Simulation summary

Crystal, System, Method, Remark, Result
cyclo[CH2CH2CH2CH2CH2CH2] adsorbed on Rh(211), -, detailed balance with unit sticking on optB88-vdW//rev-vdW-DF2, the same calculation in rev-vdW-DF2 missed its lab check on binding energies, log10 of the desorption rate constant in s⁻¹ (200 °C) 5.8; log10 of the desorption rate constant in s⁻¹ (300 °C) 7.5; log10 of the desorption rate constant in s⁻¹ (400 °C) 8.6
H-terminated Si(001)-(2×1) except at the reaction site, "reaction SiCl3* + H* → SiCl2* + HCl(g) (elimination from an adsorbed fragment; the group's Cl leaves with the other site's H, and its Si atom bonds to that site) at neighbouring atoms of two dimers in one row (Ge-SiCl3 and Ge-H), 2.36 nm² supercell", HSE06-D3(BJ)//r2SCAN+rVV10, not checked against measurements, "reaction energy (to the separated products) 1.89 eV; reaction energy (to the adsorbed products, before desorption) 1.65 eV; desorption energy of the gaseous product 0.24 eV"
Si2H6(ad) on a Ru(0001) slab preloaded with 1.9 acac ligands per nm², "1.59 nm² cell, acac: acetylacetonate", r2SCAN+rVV10//rev-vdW-DF2, the same calculation in rev-vdW-DF2 missed its lab check on clean surfaces; an adsorbate has partly split; it may split as it lands, adsorption energy (negative if bound) -5.37 eV
the gas-phase dissociative electron attachment e⁻ + As(OEt)2 → As(OEt)⁻ + OEt, -, PBE0-D3(BJ)//ωB97X-D3(BJ), not checked against measurements; a structure keeps a stray imaginary mode, thermochemical threshold energy at 0 K 2.01 eV
SiCl4 on the hydroxylated (-111) facet of monoclinic-phase HfO2 bearing both terminal (2.3 nm⁻²) and bridging (2.3 nm⁻²) OH, "molecular adsorption, coverage 0.76 nm⁻²", RPA+rSE@PBEsol//r2SCAN+rVV10, "not checked against measurements; at best metastable, as a reacted form is lower in r2SCAN+rVV10", adsorption energy (negative if bound) -1.27 eV
"acetic acid adsorbed on Si(100)-(2×1), with one OH and one H on each dimer, and every OH on the same side of the row", "molecular adsorption, coverage 0.85 nm⁻²", r2SCAN+rVV10, "at best metastable, as a reacted form is lower in r2SCAN+rVV10", net Bader charge on the adsorbate -0.03 e; vacuum level shift on adsorption -0.10 eV
amorphous SiOₓ with x = 1.75 (modelled as Si40O70), "reaction Si-O + H2O → Si-OH + H-O of one molecule with one Si-O bond, at one 1.63 Å bond picked as typical, with the attacked Si bonded to 4 O, and the leaving O to 2 Si at an angle of 139° to the bond", r2SCAN+rVV10, "the glass is a bond-switching model; the highest of 2 saddles; rough, as the saddle's unstable mode wasn't resolved; a higher saddle may lie on the way", zero-point correction to the transition-state energy (relative to the free gas and the empty glass) 0.09 eV
hexagonal GeO2, As-for-Ge substitution, DFT (r2SCAN), -, "distance from the As atom to its nearest neighbour, O (charge -1) 1.78 Å; displacement of the As atom from the lattice site (charge -1) 0.29 Å"
amorphous gallium zinc oxide with an atomic Ga:Zn ratio of 5:1, "O atom (bonded to 3 Ga; 3.46 Å from the defect) at an O vacancy holding one H (charge +1; as H on metal; the missing O was bonded to 3 Ga; nearest metals Ga at 1.8 Å, Ga at 2.2 Å, Ga at 2.4 Å, Ga at 3.3 Å and Ga at 3.5 Å)", LAK on r2SCAN geometries, such values missed their lab check; a learned potential made the glass, quadrupole coupling C_Q of ¹⁷O 4.94 MHz
"free-standing ZrO2 slab (parent phase: monoclinic P21/c, orientation: (-111), cation layers: 5)", "+1.5% equibiaxial strain, adsorbate-free", r2SCAN+rVV10, not checked against measurements, "effective coordination number in cation layer 1 (counted from the surface, mean of both faces) 5.7; effective coordination number in cation layer 2 (counted from the surface, mean of both faces) 6.7; effective coordination number in cation layer 3 (counted from the surface, mean of both faces) 6.7"
amorphous indium gallium zinc oxide with an atomic ratio of In:Ga:Zn = 2:3:1, "O atom (bonded to 1 In and 2 Ga; 2.45 Å from the defect) at interstitial H (charge -1; as H on metal; nearest metals Ga at 1.6 Å, In at 2.2 Å, Ga at 3.0 Å, Zn at 3.0 Å and Ga at 3.3 Å)", DFT (r2SCAN), such values missed their lab check; a learned potential made the glass; usually not the lowest form at this charge; includes a lasting rearrangement of the glass, quadrupole coupling C_Q of ¹⁷O 4.81 MHz; field-gradient asymmetry η 0.52
gas-phase reaction GaH2(NHMe) → GaH2 + NHMe, -, PBE0-D3(BJ), not checked against measurements, bond dissociation enthalpy at 298 K 348.8 kJ/mol; reaction entropy at 298 K and 1 bar 167 J/(mol K)